Computed values

RuRe3 [Imm2, no. 44] / phonons alone in PBEsol, at 300 K / electron λ_mfp(300 K): 6.2 nm
BeSrAsH [P3m1, no. 156] / DFT (r2SCAN) / ρ_calc: 4.39 g cm⁻³
Sc4Se4S [I4/m, no. 87] / DFT (PBEsol) / ρ_calc: 4.71 g cm⁻³ / DOS(EF): 0.42 per eV per atom
Sn4Pt [Ccce, no. 68] / DFT (r2SCAN) / solar absorptivity of a planar surface: 32 % / plasmonic figure of merit −ε′/ε″ at 532 nm: 0.33 / reflectivity at 532 nm: 67 % / light transmittance τv of a layer of thickness 10 nm under daylight illumination: 12 % / ΔR between polarizations at 532 nm: 8 points / ratio of the two largest principal plasma energies (smaller/larger): 0.93